DFT results

Formula & System & Method & Remark & Shift of the onset of the O K-edge absorption (relative to the same atom without the defect) [eV] & Shift of the centroid of the O K-edge absorption (relative to the same atom without the defect) [eV] \\
\hline
amorphous In-Ga-Zn-O (In:Ga:Zn = 2:1:2) & O atom (neighbours Ga at 1.89 Å (which has 5 O), Zn at 1.90 Å (4 O), Zn at 1.91 Å (5 O); 3.95 Å from the defect) at an O vacancy (charge 0; the missing O was bonded to 1 In and 3 Zn; nearest metals Zn at 1.5 Å, In at 1.9 Å, Zn at 2.3 Å, Zn at 2.5 Å and Zn at 3.7 Å) & r2SCAN with half a core hole & such values missed their lab check; a learned potential made the glass & 0.17 & 0.46 \\